Calculated properties

formula  system  method  F-H distance at the transition state (a bond that the reaction breaks) [Å]  lower bound on the transition state's imaginary frequency [cm-1]
TaC(100) at zero adsorbate coverage  etch step HF(g) → F (on 1 Ta) + H (on 1 C) (HF breaking its H-F bond), 1.29 nm^2 surface supercell  r²SCAN+rVV10  1.12  725